Computed values

1. Ag2 Au3 Ba1 Mg1 (No. 5): PBEsol θD from elastic constants 190.2 K
2. Ag2 Cu1 Sn1 (No. 123): r2SCAN θD from elastic constants 215.4 K
3. Mg1 Se3 Sr2 (No. 164), in the unit cell of Sr2MgS3: PBEsol θD from elastic constants 315.7 K
4. Cs3 F1 H2 (No. 71): PET-MAD-S 1.6 (machine-learned potential) θD from elastic constants 151.0 K
5. Fe1 Ge1 Ir1 Mo1 (No. 216): r2SCAN (remark: not the ground state) θD from elastic constants 358.9 K
6. Ca1 Si1 Zn1 (No. 187): LDA θD from elastic constants 413.4 K
7. Ba3 O1 (No. 67): PBEsol θD from elastic constants 109.7 K
8. Au1 Bi1 Sr1 (No. 187): PBEsol θD from elastic constants 157.4 K